Computed values

Q: What does HSE06 hybrid DFT give for an N vacancy with added OH near the interface of Si3N4 on the polar faces of GaN (1.2 Å into amorphous Si<sub>3</sub>N<sub>4</sub> from interface 1 (Ga face, (0001), of GaN)) (remark: one site in one model; the passivant doesn't stay bonded at the defect; this method missed its lab check)?
A: The isotropic Ga-69 hyperfine coupling of the atom with the most spin (charge state +1) is 1185.9 MHz.